DFT results

FePt₂Ni (110) (Pmmm), d_slab = 6.5 Å by PET-OMat-S (machine-learned potential) => E_surf 1.74 J m⁻²
Mg₂CdZnO₄ (11-20) (P3m1), d_slab = 8.4 Å by DFT (PBE) => E_surf 0.92 J m⁻²